First-principles data

[r2SCAN with spin–orbit coupling + Boltzmann transport with a constant mean free path] Mo5As4 [I4/m], after r2SCAN structural relaxation (remark: not checked against measurements): three-axis-averaged transverse orbital Δρ/ρ(0) at Bℓ = 100 T nm (ℓ the mean free path) = 1.1 %, three-axis-averaged transverse orbital Δρ/ρ(0) at Bℓ = 1000 T nm (ℓ the mean free path) = 34 %, longitudinal Lorentz-force magnetoresistance Δρ/ρ0 (three-axis mean, B × mean free path = 100 T nm) = 0.67 %, longitudinal Lorentz-force magnetoresistance Δρ/ρ0 (three-axis mean, B × mean free path = 1000 T nm) = 23 %
[DD-PBE0 on HSE06 geometries] β-Si3N4 [P6_3/m], vacancy–Ge defect pair (Va(N)–Ge(Si)), charge 0, spin 1/2, on the N site with 3 Si at a mean 1.73 Å, about Cs symmetry, nucleus: N with 3 Si at 1.71 to 1.72 Å, 4.69 Å from the atom with the most spin: a_iso(¹⁴N) = 23.7 MHz, ¹⁴N dipolar HFCC A_dip (A∥ = A_iso + 2A_dip) = 4.24 MHz, ¹⁴N NQCC = -2.08 MHz, spin density integrated over the atom's Voronoi cell = 0.082 electrons